Simulation summary

Within r2SCAN-D4//ωB97X-D3(BJ), the Lu–Br bond in gas-phase LuBr (remark: not checked against measurements; includes a large, rough spin-orbit shift; an atom's spin-orbit lowering may be too small) is found to have a bond dissociation energy at 0 K of 4.79 eV.
gas-phase negative ion formation via e⁻ + MnO₂Cl → MnO₂⁻ + Cl was studied in PBE0-D3(BJ)//ωB97X-D3(BJ) (remark: not checked against measurements; a ground state's spin is unsure), where its thermochemical threshold energy at 0 K equals 0.73 eV.
The reaction SiH3* → SiH2* + H* (decomposition of an adsorbed fragment; the group's H moves to a surface Si atom that is three or more bonds from its site, and its Si atom bonds to a surface Si atom that is two bonds from its site) at the two atoms of one dimer (Si-SiH3 and Si-H) on otherwise bare Si(001)-(2×1) with one C atom immediately beneath the site (surface supercell of 2.36 nm²) was studied in r2SCAN+rVV10 (remark: this method missed its lab check on barriers; a state with two lone dangling bonds may have a lower, spin-polarized form; the path was followed in a higher electronic state), where its activation barrier equals 0.96 eV and its reverse barrier equals 2.24 eV.
Within r2SCAN+rVV10, wurtzite AlN with Y on 8.33% of the cation sites ((0001) film at 0% biaxial strain, one quasi-random Al44Y4N48 cell) (remark: not checked against measurements) is found to have a static permittivity perpendicular to c (at fixed strain) of 8.45 and a static permittivity along c (at fixed strain) of 10.26.
An In atom (neighbours O at 2.08, 2.10, 2.14, 2.16 and 2.16 Å; nearest metal Zn at 2.93 Å; 5.45 Å from the defect) at an O vacancy (charge +1; the missing O was bonded to 2 In and 2 Zn; nearest metals In at 1.8 Å, Zn at 1.8 Å, Zn at 2.4 Å, In at 2.4 Å and Zn at 3.7 Å) in a-InGaZnO (In:Ga:Zn = 2:1:3) was studied in r²SCAN (remark: not checked against measurements; a learned potential made the glass; it may ionize in a larger cell; this method's Ga and In couplings were 30 to 70% too small in two measured radicals; the isotropic part lacks core polarization; this form is never the stable one in HSE06), where its isotropic ¹¹⁵In hyperfine coupling equals 58.0 MHz, its principal ¹¹⁵In hyperfine value (smallest in size) equals 54.9 MHz, its principal ¹¹⁵In hyperfine value (middle in size) equals 55.5 MHz and its principal ¹¹⁵In hyperfine value (largest in size) equals 63.5 MHz.
Within harmonic transition-state theory on r2SCAN+rVV10//rev-vdW-DF2, the reaction Ru(chd)* + O* → Ru(cyclo[CH2CHCHCHCHCH])* + OH* on Ru(0001) (chd: 1,3-cyclohexadiene) (remark: the same calculation in rev-vdW-DF2 missed its lab check on barriers) is found to have a log10 of the forward rate constant in s⁻¹ (200 °C, per site at unit coverages) of -0.6, a log10 of the forward rate constant in s⁻¹ (300 °C, per site at unit coverages) of 1.8, a log10 of the forward rate constant in s⁻¹ (400 °C, per site at unit coverages) of 3.5 and a log10 of the backward rate constant in s⁻¹ (300 °C, per site at unit coverages) of 3.6.
Within r2SCAN on geometries relaxed in each spin, gaseous RhF6 (from the crystal with space group Pnma, 4 formula units per primitive cell, hypothetical packing copied from the Ir analogue) is found to have an energy of the S = 1/2 state relative to the S = 3/2 state of 44 kJ/mol.
Within GGA-PBEsol, alpha-titanium silicon carbide (remark: not checked against measurements) is found to have a Fermi surface area summed over both spins of 19.9 Å⁻², a mean Fermi velocity of 5.49 ×10⁵ m/s and a density of states at the Fermi level of 0.352 states/(eV atom).
An In atom (neighbours O at 2.05, 2.07, 2.11, 2.18, 2.58 and 2.58 Å; nearest metal In at 3.32 Å; 3.31 Å from the defect) at interstitial H (charge 0; as H on metal; nearest metals Zn at 1.7 Å, Zn at 2.3 Å, Ga at 2.9 Å, Ga at 3.2 Å and Ga at 3.3 Å) in amorphous In-Ga-Zn oxide (In:Ga:Zn = 3:2:1) was studied in HSE06 on r2SCAN geometries (remark: a learned potential made the glass; the structure isn't a minimum in HSE06; this method's Ga and In couplings were 30 to 70% too small in two measured radicals; the isotropic part lacks core polarization; this form is never the stable one in HSE06), where its isotropic ¹¹⁵In hyperfine coupling equals -21.9 MHz, its principal ¹¹⁵In hyperfine value (smallest in size) equals -21.5 MHz, its principal ¹¹⁵In hyperfine value (middle in size) equals -21.7 MHz and its principal ¹¹⁵In hyperfine value (largest in size) equals -22.6 MHz.
Within HSE06 (relaxed in HSE06), a peroxide center from intrinsic hole trapping (q = +2) in low-density amorphous InGaZnO₄ at 5.53 g/cc (on atoms within a few Å of an O site at the top of the valence band, originally bonded to Ga at 2.00 Å, Zn at 2.06 Å, In at 2.08 Å, In at 2.16 Å) (remark: a learned potential made the glass; not checked against measurements, and a related check on crystals missed; one site in one model; includes a lasting rearrangement of the glass) is found to have a transition level below conduction band (+2/0) of 1.91 eV and a transition level above valence band (+2/0) of 0.74 eV.
Trimethylamine adsorbed on a-HfO₂ with an OH site density of 6.7 sites/nm² (supercell area of 1.19 nm²) was studied in transition-state theory on r2SCAN+rVV10 (remark: not checked against measurements; one patch of a glass that a learned potential made), where its Arrhenius activation energy of molecular desorption (250 °C) equals 1.07 eV, its log10 of the prefactor of molecular desorption in s⁻¹ (250 °C) equals 17.2, its log10 of the rate constant of molecular desorption in s⁻¹ (150 °C) equals 4.4, its log10 of the rate constant of molecular desorption in s⁻¹ (250 °C) equals 6.9, its log10 of the rate constant of molecular desorption in s⁻¹ (350 °C) equals 8.5 and its log10 of the rate constant of molecular desorption in s⁻¹ (450 °C) equals 9.7.
Within harmonic transition-state theory on r2SCAN+rVV10//rev-vdW-DF2, H–N bond scission of NH* to H* + N* over the Si termination of NbSi₂(10-12) (remark: the same calculation in rev-vdW-DF2 missed its lab check on barriers; the surface itself rearranges) is found to have a log10 of the forward rate constant in s⁻¹ (200 °C) of -1.4, a log10 of the forward rate constant in s⁻¹ (300 °C) of 1.2, a log10 of the forward rate constant in s⁻¹ (400 °C) of 3.0 and a log10 of the backward rate constant in s⁻¹ (300 °C, per site at unit coverages) of 1.9.
Within r²SCAN, P42/mnm SnO₂ containing 8.6×10²⁰ H atoms/cm³ in place of 1.56% of the O atoms (periodic neutral impurities, r2SCAN lattice of the undoped host, spin-orbit coupling neglected) (remark: not checked against measurements) is found to have a shift of the valence band edge on doping (aligned at the host's cores) of -0.033 eV, a spectral weight kept by the valence band edge of 96 %, a share of the valence band edge on H of 0.0 %, a shift of the conduction band edge on doping (aligned at the host's cores) of 0.161 eV, a spectral weight kept by the conduction band edge of 95 % and a share of the conduction band edge on H of 1.7 %.
Ir(C₂H₄) adsorbed on Si-terminated IrSi(011) (axes b < a < c) was studied in RPBE//rev-vdW-DF2 (remark: the same calculation in rev-vdW-DF2 missed its lab check), where its formation energy (against Ir(s), CH4(g) and H2(g)) equals 2.24 eV.
Within scalar-relativistic Hartree-Fock, the Sc–Ga pair (neutral atoms, isolated) (pair energy minus the sum of the isolated-atom energies, lowest state found) (remark: not checked against measurements) is found to have an interaction energy (0.5 Å apart) of 1168.4 eV, an interaction energy (0.6 Å apart) of 624.3 eV, an interaction energy (0.7 Å apart) of 365.3 eV, an interaction energy (0.8 Å apart) of 230.1 eV, an interaction energy (0.9 Å apart) of 151.2 eV and an interaction energy (1 Å apart) of 101.1 eV.
Within GGA-PBEsol, the Σ53 (6-41)[11-2] symmetric tilt grain boundary in diamond-cubic Si (remark: not checked against measurements; may depend on the cell's size) is found to have a grain boundary energy of 0.472 J/m².